Simulation summary

r2SCAN meta-GGA predicts that an O atom (bonded to 2 In and 2 Zn; 2.88 Å from the defect) at an O vacancy holding one H (charge -1; as H on metal; the missing O was bonded to 1 In and 3 Zn; nearest metals Zn at 1.7 Å, Zn at 1.9 Å, In at 2.1 Å, Zn at 2.6 Å and Zn at 2.9 Å) in amorphous In-Zn-O with In:Zn = 1:5 (remark: such values missed their lab check; a learned potential made the glass; it may ionize in a larger cell; metals trap two of the electrons, and in HSE06 such forms are almost never as stable as charge +1) has a quadrupole coupling C_Q of ¹⁷O of -1.50 MHz and a field-gradient asymmetry η of 0.25. PBEsol ΔSCF on r²SCAN+rVV10 geometries predicts that an N atom (in a molecule with no bond to the surface; bonded to 2 N; accepting an H bond from O) of intact adsorbed benzotriazole on α-cristobalite SiO2(101) with 2.4 OSiMe3 and 2.4 OH per nm² (coverage 0.61 per nm²) (remark: its lab check passed, but had no case like this; one of several forms of this termination) has a core-level N 1s binding energy (from the vacuum level of the adsorbate-free surface, calibrated to one measured line) of 405.61 eV. r²SCAN ΔSCF on r²SCAN+rVV10 geometries gives a C atom (in a molecule with no bond to the surface; bonded to 3 H and Hf) of intact adsorbed Hf(MeCp)2Me(OMe) on hydroxylated α-Al2O3(0001) termination with 15.3 μ-OH/nm² (adsorbed at a surface density of 0.73 × 10¹⁴ per cm²) (remark: not checked against measurements) a core-level C 1s binding-energy shift (relative to C bonded to 3 H and Hf in gaseous Hf(MeCp)2Me(OMe)) of -0.55 eV, an initial-state part of the C 1s shift (relative to C bonded to 3 H and Hf in gaseous Hf(MeCp)2Me(OMe)) of 0.06 eV and a final-state (screening) part of the C 1s shift (relative to C bonded to 3 H and Hf in gaseous Hf(MeCp)2Me(OMe)) of -0.61 eV. r²SCAN + transition-state theory with a kT/h prefactor gives a Si dangling bond back-bonded to three O atoms near the Si(001)/SiO2 interface, model 3 (3.6 Å into the amorphous SiO2 from interface 2, total charge 0, reaction: Si-H + HCl → Si-Cl + H2) (remark: one path at one site in one model; not checked against measurements) a log10 of the zero-point-corrected forward rate per second (at 125 °C) of -6.1, a log10 of the zero-point-corrected forward rate per second (at 400 °C) of 1.9, a log10 of the zero-point-corrected reverse rate per second (at 125 °C) of -13.1 and a log10 of the zero-point-corrected reverse rate per second (at 400 °C) of -2.3. HSE06 hybrid DFT predicts that Pt substituting for Zr in ordered Hf0.5Zr0.5O2 (space group P21, No. 4) (ordered phase of the alloy) (remark: spin-orbit coupling matters here, and is left out; less sure for a partly filled d or f shell; the carriers may be the host's own; a charge may not be stable; the host's gap may be too narrow) has a transition level above valence band (+3/+1) of 0.78 eV and a transition level below conduction band (+3/+1) of 4.95 eV. harmonic transition-state theory on r²SCAN+rVV10//rev-vdW-DF2 gives CH3CH2OH* dissociation to CH3CHOH* and H* on the Ir(111) surface with 1.9 preadsorbed EtCp ligands per nm² (slab area 1.61 × 10⁻¹⁴ cm² per cell) (remark: the same calculation in rev-vdW-DF2 missed its lab check on clean surfaces' barriers) a log10 of the forward rate constant in s⁻¹ (200 °C) of 6.8, a log10 of the forward rate constant in s⁻¹ (300 °C) of 7.8, a log10 of the forward rate constant in s⁻¹ (400 °C) of 8.5 and a log10 of the backward rate constant in s⁻¹ (300 °C, per site at unit coverages) of 7.2. ωB97M-V/SMD//B3LYP-D4 gives HF-induced splitting of GeH2F-SiH3 (SiGe model cluster) at its Ge–Si bond under aqueous conditions (3 extra explicit H2O, [etchant] = 1 M, direct route, no adduct) (remark: this method missed its lab check; the change with temperature is unreliable; ωB97M-V's barriers for Ge and SiGe are far above those from measured etch rates) a Gibbs energy barrier at 80 °C (largest rise from the reactants or any minimum reached first) of 167.6 kJ/mol and a log10 of the Eyring rate per bond in s⁻¹ (80 °C, 1 mol/L of etchant) of -11.9. r2SCAN meta-GGA gives an isolated [001] nanowire with a diameter of 0.84 nm, made of orthorhombic ZrSi2 (space group Cmcm, No. 63) (periodic Zr4Si8 cell of 12 atoms, current parallel to the wire at 300 K, weighted by atomic-sphere projections) (remark: magnetic here, unlike the bulk, perhaps spuriously; another spin state competes) a share of the ballistic conductance (on the undercoordinated atoms) of 90.0 %.